Within LDA, the hafnium tin sulfide HfSn2S6 (P-31m) is found to have a mean atomic volume of 21.6 Å3/atom.
Within r²SCAN, the strontium oxide SrO3 (Aea2) is found to have a cell length a of 5.868 Å, a length of lattice vector b of 6.529 Å, a unit cell dimension c of 5.952 Å, a crystallographic density D_x of 3.951 g/cm3, a mean nearest-neighbour distance of 1.716 Å and a minimum first-shell coordination distance d_min of O of 1.450 Å.